Computed values

crystal	symmetry	case	method	remark	result	experimental value
Ca5 Nb5 O17	Pnnm	-	DFT-r2SCAN	-	total magnetic moment per atom 0.00 μ_B/atom	-
β-gallium sesquioxide	C2/m	arsenic interstitial (As_i)	the study of a defect (r2SCAN, against HSE06's band edges, with one trapped carrier's self-interaction removed)	-	defect formation energy at mid-gap under the most favorable growth conditions 3.57 eV; interstitial E_f at E_F = E_g/2 (elemental chemical potential) 3.57 eV	-
Co8 Fe1	I4/mmm	-	r2SCAN+rVV10	-	average volume per atom 10.8 Å^3/atom	-
F5 Mg1 Sb1	P21/c	start: r²SCAN	G₀W₀@r2SCAN	-	minimum over k of E_c(k) − E_v(k) in r2SCAN-based G0W0 7.66 eV; E_g,dir − E_g (G0W0 on r2SCAN) 0.00 eV	-
G-phase Ti6Co7Al16	-	(331) face	DFT-r2SCAN	-	surface energy σ 2.09 J m-2	-
skutterudite cobalt triphosphide	-	oxygen interstitial (O_i)	DFT-r2SCAN	with the framework broken	O binding energy (one added atom) 0.91 eV	-
Ba2InSbSe5	Cmc21	(010) surface	r2SCAN+rVV10	about 0.6 eV less on a face of like energy	semi-local DFT electron affinity (EA) 4.48 eV; E_vac − E_VBM (semilocal DFT) 5.60 eV	-
InSe	P-3m1	-	r2SCAN+rVV10	-	density 5.47 g/cm3; energy above the lowest-energy combination of other phases -37 meV per atom; E_coh 3.32 eV/atom	InSe (phase not stated): density 5.55 g/cm³
Co1 Cu1 S2	R3m	-	r2SCAN+rVV10	-	formation energy from the elements -0.41 eV/atom	-
Bi3 O7 V1	P-1	gold interstitial (Au_i)	the study of a defect in HSE06 (with r2SCAN's lattice and size correction)	-	HSE06 donor ionization energy 1.45 eV; HSE06 acceptor ionisation energy of the defect, measured from the top of the valence band 2.52 eV; depth of the deepest CTL from the closest band edge (HSE06 hybrid functional) 1.45 eV	-
alpha-zinc aluminum sulfide	-	-	the study of doping limits (r2SCAN+rVV10, against HSE06's band edges)	-	n-type doping limit below the conduction band minimum 0.34 eV; p-type pinning energy relative to the VBM 1.01 eV	-
Al20 Gd11 O48 Sb1	F222	(010) face	DFT-r2SCAN	may be polar	surface energy σ 1.87 J m-2	-
Ca2FeReO6	P21/c	-	DFT-r2SCAN	37% if the elements aren't told apart	largest {hkl} Wulff area fraction 21 %	-
CoIn4	P4/mmm	no spin	DFT-r2SCAN	-	density 7.54 g/cm3; E_coh 2.80 eV/atom; density of states at the Fermi level 0.648 per eV per atom	-
Ca2 O3 Sc1	Immm	(010) face	r2SCAN+rVV10	-	electron work function 3.15 eV	-
Ag2 Cd1 S3 Se1 Si1	Cm	-	DFT-HSE06	-	calculated electronic band gap 1.84 eV	-